Calculated properties

[DFT (PBE)] Sn2HfTe2S3Se, atomically thin sheet: electronic density of states near the Fermi level (within about 0.4 eV) = 0.223 states/eV per atom, ΔE_mix vs. isostructural 2D HfSn2S5Se and 2D HfSn2Te5Se = 24.32 meV/atom
[DFT (PBEsol)] alpha-cadmium sulfate, H-on-O substitution (H_O) (site 3 of 3), 1/16 substitution: a = 6.556 Å, length of lattice vector b = 4.797 Å, c = 4.816 Å, average distance from the impurity site to its closest neighbour = 1.564 Å, relative change in volume per atom = 2.882 %